First-principles data

Li2O (P42/mnm), (001) surface, 18.4 Å film | PET-OMAD-S (machine-learned potential) | surface formation energy 1.24 J m⁻²